Computed values

Compound & Symmetry & Case & Theory & Computed band-gap energy [eV] \\
\hline
W$_2$Cr(001) surface & Cmcm & 10.9-Å-thick slab & DFT-PBEsol & 0.00 \\
CsCdAs & - & slab model of the (100) surface, ca. 9 Å thick, in the ordered crystal's own setting, outermost As sites occupied by P & HISS & 1.22 \\
In$_2$AlGaS$_3$Se & - & ultrathin sheet & TPSS & 2.16 \\
Ni$_3$RhAg$_2$Cu$_6$ & I4mm & - & DFT-r2SCAN & 0.00 \\